## Ca2IrPtN2 in Pmmm
GGA-PBEsol results
average volume per atom: 16.4 Å3/atom

## tetragonal Al8Cu4U in I4/mmm, iron at the copper position, 1/8 substitution
GGA-PBEsol results
remark: doubtful
near-Fermi-level density of states (DOS, window half-width ≈ 0.4 eV): 0.697 states/eV per atom
spin polarisation near the Fermi level: 51.39 %
total magnetization of the cell: 4.73 μ_B
highest spin moment of any atom: 2.064 μ_B

## SrBa, film with its surfaces parallel to the (001) planes, approx. thickness 10 Å, Ca instead of the outermost Ba
GGA-PBEsol results
near-Fermi-level density of states (DOS, window half-width ≈ 0.2 eV): 1.260 states/eV per atom

## AuCuAl in Ama2
HSE results
remark: doubtful
near-Fermi-level density of states (DOS, window half-width ≈ 0.4 eV): 0.212 states/eV per atom